First-principles data

DFT (PBEsol) predicts that NiAl2 (I4/mmm) has a cell volume per atom of 14.8 A^3/atom.

PET-OMAD-S (machine-learned potential) predicts that WMo2Ga (P42/mmc) has a cell volume per atom of 14.9 A^3/atom.

DFT (PBEsol) predicts that orthorhombic Ga₃Tl₆Zr₂Hf (Fmmm, #69) has a cell volume per atom of 21.2 A^3/atom.

DFT (r2SCAN) predicts that orthorhombic ZnCoIrY₂ (Imm2, #44) has a cell volume per atom of 19.1 A^3/atom.

HSE06+D3 gives triclinic SnAsS (P1̄, #2) a cell volume per atom of 28.1 A^3/atom.

DFT (PBEsol) predicts that monoclinic Pb₃S₂Se (P2₁/m, #11) has a cell volume per atom of 26.6 A^3/atom.

PET-MAD-S 1.6 (machine-learned potential) predicts that trigonal RhNaRb₂Br₆ (P3̄m1, #164) has a cell volume per atom of 32.8 A^3/atom.

DFT (r2SCAN) gives tetragonal AlLuHF₅ (I4mm, #107) a cell volume per atom of 14.9 A^3/atom.

PET-MAD-S 1.6 (machine-learned potential) gives tetragonal Al₂PbS₄ (P4/nbm, #125) a cell volume per atom of 23.3 A^3/atom.

HISS predicts that TiAuAl (F-43m) has a cell volume per atom of 18.3 A^3/atom.

HSE06+D3 predicts that monoclinic TiZr₂S₃Se₃ (Cm, #8) has a cell volume per atom of 23.5 A^3/atom.

DFT (PBEsol) predicts that tetragonal CuNi₃Fe₂ (P4/mmm, #123) has a cell volume per atom of 10.8 A^3/atom.

hybrid DFT (HSE06) gives rhombohedral InKSbH (R3m, #160) a cell volume per atom of 29.5 A^3/atom.

DFT (PBEsol) predicts that tetragonal AlTi (I4₁/amd, #141) has a cell volume per atom of 15.9 A^3/atom.

DFT (r2SCAN) gives Fe4Si7Ge (Imm2) a cell volume per atom of 14.7 A^3/atom.

HSEsol predicts that HfZrTi2As2 (Cmcm) has a cell volume per atom of 16.9 A^3/atom.

DFT (PBEsol) gives hexagonal Ga₃ZnY₃Ge₂ (P6̄2m, #189) a cell volume per atom of 19.4 A^3/atom.

DFT (r2SCAN) predicts that tetragonal Ir₂Nb (I4₁/amd, #141) has a cell volume per atom of 15.3 A^3/atom.

DFT (PBEsol) gives monoclinic Tb₃TlRb₂S₆ (C2/m, #12) a cell volume per atom of 26.1 A^3/atom.

PET-OMat-S (machine-learned potential) predicts that cubic Al₄Ni₁₆Nb₃Ta (P4̄3m, #215) has a cell volume per atom of 12.4 A^3/atom.

CHGNet 0.3.0 (machine-learned potential) gives cubic FeRbCs₂F₆ (Fm3̄m, #225) a cell volume per atom of 20.6 A^3/atom.

DFT (PBEsol) predicts that Ta3Ag2 (I4/mmm) has a cell volume per atom of 17.2 A^3/atom.

r²SCAN+D3(BJ) predicts that monoclinic TaSn₂VSe₈ (P2/m, #10) has a cell volume per atom of 24.3 A^3/atom.

DFT (PBEsol) predicts that Cd2HgC3N6 (C2/m) has a cell volume per atom of 13.4 A^3/atom.

r²SCAN+SOC predicts that cubic Sn₂Cu (Fm3̄m, #225) has a cell volume per atom of 22.1 A^3/atom.

PET-OMat-S (machine-learned potential) gives monoclinic Sn₃Hf₅B₄N₄ (Cm, #8) a cell volume per atom of 14.8 A^3/atom.

MACE-MPA-0 (machine-learned potential) predicts that AlTiSiN (P63mc) (remark: doubtful: it relaxed to a cell whose proportions differ from the given one's by over 8%) has a cell volume per atom of 12.2 A^3/atom.

DFT (PBEsol) predicts that tetragonal Cd₅OS₄ (I4̄m2, #119) has a cell volume per atom of 22.6 A^3/atom.

PET-OMat-S (machine-learned potential) predicts that GeSi3 (P-4m2) has a cell volume per atom of 21.1 A^3/atom.

hybrid DFT (HSE06) gives Ba4Cu3Zn (Pmm2) a cell volume per atom of 36.4 A^3/atom.

PET-OMAD-S (machine-learned potential) predicts that LaRhGa (P63/mmc) (remark: doubtful: it relaxed to a cell whose proportions differ from the given one's by over 8%) has a cell volume per atom of 21.0 A^3/atom.

SevenNet-l3i5 (machine-learned potential) predicts that tetragonal PdSc₂Mg₂ (I4/mmm, #139) has a cell volume per atom of 21.6 A^3/atom.